Simulation summary

crystal  space group  case  theory  remark  kink energy of one of the two inequivalent kinks [meV]
tungsten  Im3̄m, No. 229  kink in the [1̄11]-directed step bounding the (211) terrace, calculated on vicinal (15 7 10) with 11.7 Å wide terraces and a kink–kink distance of 8.2 Å, no reconstruction  DFT (PBEsol)  not checked against measurements; not converged with the slab's thickness or the k-mesh; depends on the convention for the step's length, here its perpendicular projection  346